Crystal; Symmetry; System; Method; Remark; Surface energy σ [J m-2]; experiment
(311)-oriented cubic CaF2 surface; Fm-3m; d_slab = 6.5 Å; PET-OMat-S+D3(BJ) (machine-learned potential); -; 1.04; CaF2 (fluorite, Fm-3m): surface energy = 0.45 J/m² (controlled cleavage)
CaRuBN; P4/nmm; (100) surface, 7.1 Å film; optB86b-vdW; doubtful: it includes the strain energy of another functional's geometry; 1.92; -
(100)-oriented triclinic Ta3W2Mo2 surface; P-1; d_slab = 8.1 Å; r²SCAN+rVV10; -; 3.61; -
(010)-oriented monoclinic WIrRh surface; P21/m; d_slab = 10.8 Å; r²SCAN+SOC; doubtful: it includes the strain energy of another functional's geometry; 2.75; -
Ti3N; R-3c; (10-10) surface, 5.9 Å film; HSE06; doubtful: it includes the strain energy of another functional's geometry; 2.54; -
(110)-oriented Heusler ScPd2In surface; Fm-3m; d_slab = 9.2 Å; r²SCAN+SOC; doubtful: it includes the strain energy of another functional's geometry; 1.23; -
(100)-oriented tetragonal TaW4 surface; I4/m; d_slab = 7.1 Å; EAM (force field); -; 2.78; -
(010)-oriented orthorhombic Mg2ScSn3 surface; Cmmm; d_slab = 14.3 Å; HSE06; doubtful: it includes the strain energy of another functional's geometry; 0.47; -
(110)-oriented cubic IrRhZnGa surface; F-43m; d_slab = 4.2 Å; rev-vdW-DF2; doubtful: it includes the strain energy of another functional's geometry; 1.99; -
(100)-oriented tetragonal BaZn3Ga surface; I4mm; d_slab = 6.7 Å; BEEF-vdW; doubtful: it includes the strain energy of another functional's geometry; 0.70; -
(11-20)-oriented trigonal KLiRhF6 surface; P312; d_slab = 7.8 Å; SevenNet-0 (machine-learned potential); -; 0.63; -
(101)-oriented tetragonal ZrPd2Zn2 surface; P4/mbm; d_slab = 10.6 Å; HSE06; doubtful: it includes the strain energy of another functional's geometry; 1.44; -
(001)-oriented cubic LaRhSi surface; P213; d_slab = 6.3 Å; PBEsol; -; 1.46; -
(110)-oriented monoclinic Pd8Si2P surface; C2/m; d_slab = 7.7 Å; PET-OMat-S (machine-learned potential); -; 1.34; -
(100)-oriented tetragonal Sc4AsS3 surface; I4/mmm; d_slab = 13.1 Å; r²SCAN+D3(BJ)-ATM; -; 0.81; -
IrAg2Zn8; Immm; (001) surface, 17.0 Å film; r²SCAN+D3(BJ)-ATM; -; 1.23; -